Al1 Ga1 In2 Sb4 (space group Pmm2)
functional: PET-MAD-S 1.6 (machine-learned potential)
bulk modulus: 46 GPa

Cs2 H2 Pd1 (space group I4/mmm)
functional: DFT (PBEsol)
formation energy: -0.26 eV/atom

Ag2 La1 Pd1 (space group R3m), on the lattice of LaPdCu2
functional: r2SCAN+D3(BJ)-ATM
density of states within about 0.2 eV of the Fermi level: 0.415 states/eV per atom
mean Fermi velocity: 5.569 10⁵ m/s

Lu1 O7 Sc1 Si2 (space group C2)
functional: r2SCAN meta-GGA
formation energy: -3.50 eV/atom

In2 Rb1 Se4 Tl1 (space group P-6m2)
functional: DFT (PBEsol)
remark: doubtful
mean electronic relative permittivity: 9.480
long-wavelength refractive index (mean over directions): 3.079

Br2 Cl2 Pt1 (space group P2/m)
functional: HSE12
calculated smallest direct gap: 2.034 eV

Ba1 Zn1 (space group Cmcm)
functional: MS2
density of states within about 0.4 eV of the Fermi level: 0.916 states/eV per atom
energy relative to the CsCl type structure: -35.21 meV/atom

Nb2 Pt1 (space group P4/nmm)
functional: DFT (PBEsol)
lowest optical phonon at the zone centre (negative if imaginary): 72.25 cm⁻¹

Sc2Ni3Rh3B4 (space group Cmmm)
functional: AM05
remark: doubtful: it includes the strain energy of another functional's geometry
formation energy: -0.62 eV/atom

Ba2YSbO6 (space group R-3)
functional: r2SCAN meta-GGA
calculated smallest direct gap: 4.688 eV

As2 Ba1 Ca1 Zn1 (space group Cmc21)
functional: PET-OMat-S (machine-learned potential)
lowest optical phonon at the zone centre (negative if imaginary): 61.89 cm⁻¹
mean lattice thermal conductivity at 300 K: 1.643 W/(m K)
mean lattice thermal conductivity at 300 K with a single isotope of each element: 1.651 W/(m K)

Be1 S1 Se1 Te1 Zn2 (space group Cm)
functional: r2SCAN+SOC
remark: doubtful: it includes the strain energy of another functional's geometry
energy of mixing from BeZn2SeTe2 and BeZn2SeS2 in the P3m1 structure: 19.31 meV/atom

Co3 Ir1 Nb4 (space group I4/mmm), -3% uniaxial strain along [110]
functional: PET-MAD-S 1.6 (machine-learned potential)
volume: 14.4 Å³/atom

As1 Cd1 Ge1 P1 Pb1 (space group P1)
functional: DFT (PBEsol)
volume: 24.3 Å³/atom

Zn2Sc6O (space group Fm-3m)
functional: DFT (PBEsol)
Poisson's ratio (Hill average): 0.226
longitudinal speed of sound in a polycrystal: 6.066 km/s
transverse speed of sound in a polycrystal: 3.611 km/s
elastic Debye temperature: 453.3 K

Al4 P5 Sc1 (space group I-4)
functional: r2SCAN meta-GGA
volume: 21.6 Å³/atom

MgHg2Se2Te (space group Imm2)
functional: vdW-DF-cx
volume: 30.8 Å³/atom

C1 P1 Ti2 (space group P63/mmc)
functional: DFT-LDA
density of states within about 0.2 eV of the Fermi level: 0.601 states/eV per atom

Al1 In1 Mg1 Te4 (space group I-4)
functional: r2SCAN meta-GGA
lattice constant a: 6.238 Å
lattice constant c: 12.34 Å
density: 4.678 g/cm³
mean distance to the nearest neighbour: 2.688 Å
shortest distance from Te to its first shell of neighbours: 2.637 Å
longest distance from Te to its first shell of neighbours: 2.817 Å

Ni1 Sb1 Sc2 (space group Amm2)
functional: DFT-LDA
density of states within about 0.2 eV of the Fermi level: 0.626 states/eV per atom
mean Fermi velocity: 2.879 10⁵ m/s

Mg5 Pd3 Y1 Zn3 (space group Imm2)
functional: r2SCAN meta-GGA
density of states within about 0.4 eV of the Fermi level: 0.370 states/eV per atom

Mo1 S4 Sn1 (space group Pm)
functional: optB88-vdW
density of states within about 0.2 eV of the Fermi level: 0.420 states/eV per atom

Cd1 Pb1 Se2 (space group C2/m)
functional: r2SCAN meta-GGA
hole mass (harmonic mean over directions): 0.314 m_e
shear modulus (Hill average): 25.36 GPa
Young's modulus (Hill average): 66.28 GPa
highest zone-centre vibration of the computed cell: 159.7 cm⁻¹
energy of mixing from PbSe and CdSe in the Fm-3m structure: 15.25 meV/atom
Poisson's ratio (Hill average): 0.307

At1 S1 Y1 (space group P21/m)
functional: HSE06 hybrid DFT
calculated smallest direct gap: 3.939 eV